DFT-r2SCAN run on Ba5CuC2O2 (space group Pm) (remark: the magnetic order is undecided) finished: magnetic moment per atom = 0.03 μB/atom
DFT-r2SCAN run on MoO (space group Pm-3m) finished: magnetic moment per atom = 0.00 μB/atom
r2SCAN+U run on trirutile CoTa2O6 finished: magnetic moment per atom = 0.00 μB/atom
DFT-r2SCAN run on Ag2Fe4S7 (space group P21) finished: magnetic moment per atom = 0.00 μB/atom
r2SCAN+rVV10 run on Li5AgHg3Sb4 (space group P-42m) finished: magnetic moment per atom = 0.00 μB/atom
DFT-r2SCAN run on VGaSi2 (space group P42/mnm) finished: magnetic moment per atom = 0.00 μB/atom
r2SCAN+rVV10 run on NbV2Se2 (space group I4/mmm) (remark: the magnetic order is undecided) finished: magnetic moment per atom = 0.00 μB/atom
DFT-r2SCAN run on Ti6C (space group R-3) finished: magnetic moment per atom = 0.00 μB/atom
DFT-r2SCAN run on PdRu2O4 (space group P2/m) finished: magnetic moment per atom = 0.02 μB/atom
DFT-r2SCAN run on Gd3Ni2Pb (space group P-3m1) (remark: the magnetic order is undecided) finished: magnetic moment per atom = 3.62 μB/atom
DFT-r2SCAN run on Sc2ReOs5B2 (space group P4/mbm) finished: magnetic moment per atom = 0.00 μB/atom
DFT-r2SCAN run on B-type Sm2O3 (remark: 4f moments left out) finished: magnetic moment per atom = 0.00 μB/atom
DFT-r2SCAN run on SiCl4 (space group Pbcn) finished: magnetic moment per atom = 0.00 μB/atom
r2SCAN+rVV10 run on Y2Mn3P4 (space group Cmce) finished: magnetic moment per atom = 0.41 μB/atom
DFT-r2SCAN run on Zr3BN5 (space group P3) finished: magnetic moment per atom = 0.00 μB/atom
DFT-r2SCAN run on Sc2B (space group P-6m2) (remark: the magnetic order is undecided) finished: magnetic moment per atom = 0.29 μB/atom
DFT-r2SCAN run on Ba4CuInBi4 (space group Pmmm) finished: magnetic moment per atom = 0.00 μB/atom
DFT-r2SCAN run on CaZrO3 (space group Cmcm) finished: magnetic moment per atom = 0.00 μB/atom
DFT-r2SCAN run on CaYPt2 (space group Cmcm) finished: magnetic moment per atom = 0.00 μB/atom
DFT-r2SCAN run on CrRu3Al2 (space group P-3m1) (remark: the magnetic order is undecided) finished: magnetic moment per atom = 0.00 μB/atom
DFT-r2SCAN run on Sr3WCr2MnCu2 (space group P3m1) (remark: the magnetic order is undecided) finished: magnetic moment per atom = 0.18 μB/atom
DFT-r2SCAN run on SrCrSnAs2 (space group Pbcm) finished: magnetic moment per atom = 0.00 μB/atom
DFT-r2SCAN run on SrAu5Al2As (space group R3m) finished: magnetic moment per atom = 0.00 μB/atom
DFT-r2SCAN run on SrPbLa2Ni2Ru2O12 (space group P-1) (remark: the magnetic order is undecided) finished: magnetic moment per atom = 0.00 μB/atom
DFT-r2SCAN run on Ni4SbAs3 (space group P-6m2) finished: magnetic moment per atom = 0.00 μB/atom
r2SCAN+U run on Mn6Fe2W3O18 (space group P1) finished: magnetic moment per atom = 0.69 μB/atom
DFT-r2SCAN run on Y2Si (space group P4/nmm) finished: magnetic moment per atom = 0.00 μB/atom
r2SCAN+rVV10 run on Y2Sc2ZrP3 (space group Ama2) (remark: the magnetic order is undecided) finished: magnetic moment per atom = 0.06 μB/atom
DFT-r2SCAN run on Fe5Si3 (space group I4/mcm) finished: magnetic moment per atom = 0.00 μB/atom; vs experimental value: Fe5Si3 (D8_8 (Mn5Si3 type), P63/mcm): saturation moment per atom = 0.606 μB (0 K)
r2SCAN+U run on CuMoO4 (space group I41md) finished: magnetic moment per atom = 0.00 μB/atom
r2SCAN+rVV10 run on Co3AsP (space group Pnma) finished: magnetic moment per atom = 0.00 μB/atom
DFT-r2SCAN run on CuV12O30 (space group C2/m) (remark: the magnetic order is undecided) finished: magnetic moment per atom = 0.02 μB/atom